compound, symmetry, experimental value, theory, remark, ω_max(Γ) [1/cm]
KMn2O(HPO4)(PO4), "P2_1/m, No. 11", -, r2SCAN+U, without LO-TO splitting, 3572
zinc-blende AlP, F-43m, "zone-centre TO phonon 54.6 meV, or 440 cm⁻¹ (300 K)", DFT (r2SCAN), without LO-TO splitting, 439